r2SCAN+rVV10 predicts that the etch step *HfF4 + *O + HF(g) + HF(g) → *HfF4-F + *O-H + HF(g) (HF splitting its H-F bond over HfF4 and O, with a second HF as the proton's relay) on amorphous HfO₂ surface with an F coverage of 6.7 nm⁻² (starting geometry around one Hf atom: Hf-O bonds of 1.96, 2.03, 2.03 Å, Hf-F bonds of 2.16, 2.18, 2.25, 2.43 Å, in a cell of 1.19 nm²) (remark: not checked against measurements; a barrierless path may exist; a higher saddle may lie on the way; one patch of a glass that a learned potential made; one site of one small amorphous model; other bonds change too; the product isn't quite the equation's; the saddle covers only a later part of the step; the saddle covers only part of the step; the saddle may be that of another motion; the surface is metastable, as it has a lower form) has an E_TS − E_products(ads) of 0.04 eV.
ωB97M-V//ωB97X-D3(BJ) predicts that the removal of one hydrogen atom from an isolated RhH(PF₃)₂ molecule to leave Rh(PF₃)₂ (remark: not checked against measurements) has a bond strength (BDE, 0 K) of 2.79 eV.
r2SCAN+rVV10 predicts that the ligand transfer F* + AlCl(CH3)2 → CH3* + AlFCl(CH3), which hands CH3 to the added Hf atom (originally bonded to 6 F) on HfF₄(100) with one added HfF₄ unit (lateral cell area of 1.52 nm²) (remark: this method missed its lab check on barriers; a higher saddle may lie on the way; the barrier may be largely the molecule's release from another site) has a reaction barrier with respect to the adsorbed reactant of 1.01 eV, a ΔE_TS (relative to the separated reactants) of -0.92 eV, an E_TS − E_products(ads) of 0.26 eV and an overall barrier including desorption (largest rise from any state to a later one) of 2.31 eV.
r2SCAN ΔSCF on r2SCAN+rVV10 geometries gives a Hf atom (bonded to 4 Cl, and to O of the surface) of intact adsorbed HfCl4 on β-Si3N4(0001) with 6.0 OH and 6.0 NH per nm² (coverage 0.67 per nm²) (remark: not checked against measurements; the surface is metastable, as it has a lower form; a bond of the surface opens; less sure for a transition metal in a compound) a ΔE_B(Hf 4f7/2) relative to Hf bound to 4 Cl in HfCl₄(g) of -1.38 eV, a Hf 4f7/2 initial-state shift vs. Hf bound to 4 Cl in HfCl₄(g) of -0.42 eV and a final-state component ΔE_final of the Hf 4f7/2 shift from Hf bonded to 4 Cl in HfCl₄ gas of -0.96 eV.
r2SCAN ΔSCF on r2SCAN+rVV10 geometries gives a surface Ga atom (bonded to 3 O, and to C of the adsorbate; 1.8 Å below the adsorbate-free surface's top heavy atom) beside intact adsorbed CO on bare, unpassivated amorphous InGaZnO₄ (surface coverage 0.86 nm⁻²) (remark: its lab check passed, but had no case like this; one small patch, and a learned potential made the glass; its calibration, in a metal, may not carry over; a bond of the surface opens) a Ga 2p3/2 binding energy (referenced to the vacuum level of the adsorbate-free surface, calibrated to one measured line) of 1122.87 eV.
ωB97M-V//r2SCAN+rVV10 gives the reaction Ni* + 2 Cl* + iPrOH(g) → Ni vacancy + NiCl(OiPr)(g) + HCl(g) at a top Ni atom (originally bonded to 5 Cl) on (10-14) facet of NiCl₂ (lateral cell area of 1.44 nm²) (remark: r2SCAN+rVV10 missed its lab check on which materials etch) an overall reaction energy per atom removed of 4.16 eV.
harmonic transition-state theory on optB88-vdW//rev-vdW-DF2 gives MoO₂Cl₂* → MoO₂Cl* + Cl* on Mo(110) precovered with 3.6 C₂H₅/nm² (simulation cell of 1.12 nm² in the surface plane) (remark: the same calculation in rev-vdW-DF2 missed its lab check on clean surfaces' barriers; no saddle, and the path may rise further; may be too fast, as any rise to the separated fragments isn't counted) a log10 of the reactive uptake coefficient at 300 °C, excluding site blocking by the layer of 0.0.
RPBE//rev-vdW-DF2 gives the reaction CH3CH* → CH3C* + H* on Ru(10-11) (remark: not checked against measurements) a ΔE_rxn (species adsorbed separately) of -0.80 eV.
harmonic transition-state theory on RPBE//rev-vdW-DF2 predicts that the reaction Al(N(CH3)2)3* → Al(N(CH3)2)2* + N(CH3)2* on Al-terminated γ-TiAl(110) has a log10 of the forward rate constant in s⁻¹ at 200 °C of 5.9, a log10 of the forward rate constant in s⁻¹ at 300 °C of 7.1, a log10 of the forward rate constant in s⁻¹ at 400 °C of 7.9, a common logarithm of the rate constant of the back reaction in s⁻¹ per site, at 300 °C and unit coverages of 3.0 and a log10 of the reactive sticking coefficient at 300 °C of -4.2.
ωB97X-D3(BJ) gives the transition structure for the gas-phase insertion reaction between BCl₃ and SiCl₂ to give BCl₂SiCl₃ (along the singlet reaction coordinate) an interatomic distance R(B-Cl) of the cleaving bond of 1.78 angstrom, a bond order (Mayer) of the B–Cl bond undergoing cleavage of 1.18, a distance between the B and Si atoms of the bond being made of 2.65 angstrom, a Mayer bond order of the developing boron–silicon bond of 0.23, a distance between the Si and Cl atoms of the bond being made of 2.89 angstrom and a Mayer bond order of the developing silicon–chlorine bond of 0.18.
r2SCAN+rVV10 gives the band of the rock of CH3 bonded to N (the lower in wavenumber of 2 such; 4 modes per cell) at the reacting site after the step O-H* + Hf(NEtMe)4 → O-Hf(NEtMe)3* + HNEtMe on amorphous SiO₂ slab bearing 4.1 OH per square nanometer of surface (lateral cell size 1.5 nm²) (remark: not checked against measurements; one small patch, and a learned potential made the glass; the product may have lower forms) an out-of-plane IR intensity per cell of 30 km/mol.
ωB97M-V/SMD//B3LYP-D4 gives the cleavage of the Ge–Si bond by aqueous F⁻ in the Ge(SiH₃)₂F-SiH₃ cluster model of SiGe (direct reaction in 1 M etchant without forming an adduct, 3 extra explicit solvent waters) (remark: this method missed its lab check; ωB97M-V's barriers for Ge and SiGe are far above those from measured etch rates) a ΔG‡(25 °C, largest rise from reactants or any earlier minimum) of 146.3 kJ mol⁻¹, a common logarithm of the transition-state theory (TST) rate per bond per second in 1 molar etchant at 25 °C of -12.8 and a log k_2 (Eyring, per bond, k_2 in M⁻¹ s⁻¹, 25 °C, infinite dilution) of -12.8.
LAK on r2SCAN geometries predicts that an In atom (bonded to 5 O; 3.59 Å from the defect) at an O vacancy holding two H (charge +2; as one H on metal and a hydroxyl; the missing O was bonded to 4 In; nearest metals In at 2.1 Å, In at 2.2 Å, In at 2.3 Å, In at 2.7 Å and In at 3.6 Å) in amorphous indium gallium zinc oxide with an atomic ratio of In:Ga:Zn = 4:1:1 (remark: such values missed their lab check, which had only other elements; a learned potential made the glass; includes a lasting rearrangement of the glass) has a ¹¹⁵In quadrupolar coupling constant C_Q of 202 MHz.
B2GP-PLYP-D3(BJ)//ωB97X-D3(BJ) predicts that dissociative ionization of gaseous SnClBr₃ into SnBr₃ + Cl⁺ + 2 e⁻ by electron impact (remark: not checked against measurements) has a thermodynamic energy threshold E_thr at 0 K of 16.29 eV.
r2SCAN on r2SCAN+rVV10 geometries predicts that one NO molecule in methylated silica glass (SiCOH) with three Si atoms for every two methyl groups (simulation cell Si₂₇C₁₈O₄₅H₅₄) (at the bottleneck of one simulation cell, centered 1.68 Å from the nearest atom of the unperturbed glass, shortest guest–host contact N···H 2.51 Å) (remark: not checked against measurements; the glass is a bond-switching model; the search can miss sites where the gas takes an electron or reacts; one of the path's saddles is unconfirmed, so the barrier may be too low; the top is approximate, as no saddle converged) has a percolation barrier for permeation through the glass, measured from the free gas of 0.13 eV and a diffusion energy barrier ΔE_diff (top of the easiest pathway through the glass, with the lowest-energy site as zero) of 0.26 eV.
HSE06 on r2SCAN geometries gives an O atom (bonded to 1 In and 2 Ga; to 1 In, 1 Ga and 2 Zn without the defect; 1.56 Å from the defect) at interstitial H (charge -1; as a hydroxyl; nearest metals Zn at 2.6 Å, Zn at 2.6 Å, Ga at 2.6 Å, Ga at 2.6 Å and In at 2.9 Å) in amorphous indium gallium zinc oxide with an atomic ratio of In:Ga:Zn = 1:1:2 (remark: such values missed their lab check; a learned potential made the glass; metals trap two of the electrons, and in HSE06 such forms are almost never as stable as charge +1; includes a lasting rearrangement of the glass) an electric quadrupole coupling constant C_Q of the O-17 nucleus of -4.05 MHz.
transition-state theory on optB88-vdW//r2SCAN+rVV10 gives the reaction [C2H3O2]* + HfCp(NMe2)3 → NMe2* + [C2H3O2]Hf(C5H5)(NMe2)2* (HfCp(NMe2)3 = (cyclopentadienyl)tris(dimethylamido)hafnium) at a full inhibitor layer of acetic acid (bound by AcOH → C2H3O2* + ½ H2; 6.7 per nm²) on clean (111) surface of copper (10 Pa gas pressure, 1.48 nm² cell) (remark: not checked against measurements; a surface atom is drawn up, over an unknown barrier; from a constrained structure, not a true saddle; with estimated vibrations) a log10 of the rate constant from the adsorbed state in s⁻¹ at 250 °C of -9.1.
HSE gives an O vacancy with 2 N in place of 2 O beside it near the interface of amorphous Al2O3 on amorphous InGa3Zn2O8 (0.3 Å into the amorphous InGa3Zn2O8 from interface 1) (remark: one site in one model) a net spin polarization N↑ − N↓ in charge state -1 of 1 μ_B and a largest atomic Hirshfeld spin population, on Zn, charge state -1 of 0.28 μ_B.
r²SCAN predicts that an O atom (bonded to 3 In and 1 Ga; 3.09 Å from the defect) at interstitial H (charge -1; as a hydroxyl; nearest metals Ga at 2.6 Å, In at 2.6 Å, Ga at 2.6 Å, In at 2.7 Å and Ga at 3.1 Å) in amorphous indium gallium zinc oxide with an atomic ratio of In:Ga:Zn = 2:2:1 (remark: not checked against measurements; a learned potential made the glass; it may ionize in a larger cell; metals trap two of the electrons, and in HSE06 such forms are almost never as stable as charge +1; without the cell's charged background, about 0.2 eV higher per unit of positive charge; with the core hole its sign may differ) has an initial-state O 1s binding energy relative to the average for oxygen in the defect-free film of 0.81 eV and an initial-state O 1s core-level binding energy shift relative to the same atom in the defect-free structure of 0.03 eV.
ωB97M-V//ωB97X-D3(BJ) predicts that TiI₄ + BCl₃ → TiClI₃ + BCl₂I (gas-phase ligand exchange) (remark: not checked against measurements) has a singlet TS enthalpy at 298 K with respect to the isolated reactants (step 1 of 2) of 38.1 kJ mol⁻¹.
r2SCAN+rVV10 predicts that AlMe3 adsorbed on hydroxylated bixbyite Y2O3(111), with 3.1 bridging OH per nm² (coverage 0.52 × 10¹⁴ cm⁻², molecular state) (remark: not checked against measurements) has an adsorption energy relative to half a TMA dimer in the gas phase of -2.23 eV.
PBE0-D3(BJ)//ωB97X-D3(BJ) predicts that the gas-phase ion-pair formation e⁻ + CF3SO3H → CF2SO2OH⁺ + F⁻ + e⁻ (parent molecule: trifluoromethanesulfonic acid) (remark: not checked against measurements) has a thermodynamic energy threshold E_thr at 0 K of 10.88 eV.
HISS gives a substitutional germanium impurity at the nitrogen site in w-aluminum nitride (net spin moment: 2 μB for charge +3, 3 μB for charge +2) (remark: one charge is never the lowest (negative U); this method missed its lab check) a (+3/+2) thermodynamic transition level above the valence band edge of 1.38 eV and a (+3/+2) thermodynamic transition level below the conduction band edge of 5.23 eV.
HSE06-D3(BJ)//r2SCAN+rVV10 gives the etch step (*Si)SiCl3 + *Ge-Cl → *Si-*Ge + SiCl4(g), where the two that stay were already bonded before the step (SiCl4 leaving, with a neighbour's Cl; once the site has reacted with 2 HCl) on Si0.5Ge0.5(100)-(2×1), with one Cl on each dimer atom (1.22 nm² cell) (remark: r2SCAN+rVV10 missed its lab check on barriers; includes the strain of a crowded layer; one random arrangement of the alloy) an activation barrier of 1.32 eV and an E_TS − E_products(ads) of 0.94 eV.
r²SCAN gives Si substituting for La in an off-center position in LaSi₂ (lanthanum disilicide) [No. 141] a relaxation volume V_rel calculated with a supercell of 216 lattice sites of -3.0 Å^3, a shortest defect–Si distance of 2.49 angstrom, a Δr(Si), displacement of the defect atom from the site centre of 1.07 angstrom and a Q_Bader(Si), defect atom of -0.04 e.
rev-vdW-DF2 gives scission of SiCl₃* into SiCl₂* and Cl* on the (100) face of the δ phase of Ni₂Si terminated by Ni (axes b < a < c) a r(Si···Cl) of the scissile bond in the transition structure of 2.92 angstrom, a modulus of the imaginary harmonic frequency of the transition structure on a rigid slab of 68 cm⁻¹, a transition-state net Bader charge of the adsorbate of -0.25 e and a zero-point vibrational energy correction to the forward reaction barrier of -0.02 eV.
DD-RSH-CAM gives nickel at an interstitial site in wurtzite gallium(III) nitride [No. 186] a nearest-neighbour Ni–N distance, charge state +2 of 2.05 angstrom and a nearest-neighbour Ni–N distance, charge state +1 of 2.04 angstrom.
ωB97M-V//ωB97X-D3(BJ) gives gaseous (CH3)2CN (remark: not checked against measurements) an adiabatic EA of 0.46 eV.
CCSD(T)//PBE0-D3(BJ) predicts that the gas-phase reaction WHCl5 → WCl4 + HCl (remark: not checked against measurements) has a reaction enthalpy change, ΔH_rxn (298 K) of -27.1 kJ mol⁻¹.
r²SCAN predicts that the recoil ejection of SiH from the surface of Si(111), with one H on each top Si atom (kick along the outward normal to the group SiH as a whole, which has 3 Si-Si bonds to the surface and whose Si lies 1.50 Å below the highest atom, 1.15 nm² cell at 0 K) has a mean length of its Si-Si bonds to the surface (before the kick) of 2.35 Å, a Si-H bond length within the group (before the kick) of 1.50 Å and a sum of Bader charges over the group's atoms prior to recoil of 0.05 e.
r2SCAN+rVV10 gives the short-circuited V/BaTiO₃/V heterostructure (tetragonal P4mm film, all layers (001)-oriented) (16 cation planes thick, ending in TiO2 below and BaO above, bcc V strained to fit the film, abrupt single-domain model, polarized away from the top interface, reached by spontaneous reversal from the opposite polarity, planes counted from the interface that the polarization points away from) (remark: not checked against measurements; the electrode is strained by up to 5.9%) an avg. cation Bader charge, cation plane no. 13 of 1.56 e, an avg. cation Bader charge, cation plane no. 14 of 2.27 e, an avg. cation Bader charge, cation plane no. 15 of 1.57 e and an avg. cation Bader charge, cation plane no. 16 of 1.82 e.
LAK on r2SCAN geometries gives an H atom (of a hydroxyl; nearest O at 0.983 and 1.77 Å; its O has In at 2.10 Å (which has 4 O), In at 2.21 Å (6 O)) at interstitial H (charge -1; as a hydroxyl; nearest metals In at 2.6 Å, In at 2.8 Å, In at 2.8 Å, In at 2.9 Å and Ga at 3.0 Å) in a-InGaO (In:Ga = 3:1) (remark: such values missed their lab check, which had only other elements; a learned potential made the glass; the structure isn't a minimum in HSE06; it may ionize in a larger cell; metals trap two of the electrons, and in HSE06 such forms are almost never as stable as charge +1; includes a lasting rearrangement of the glass) a ²H quadrupole coupling constant C_Q of 0.235 MHz and a η_Q of 0.06.